Simulation summary

compound & symmetry & case & method & remark & top zone-centre optical mode [1/cm] \\
\hline
Al$_{2}$InN$_{4}$Sc & P3m1 & -2% biaxial strain in the (10-10) plane & DFT-PBEsol & without LO-TO splitting & 769 \\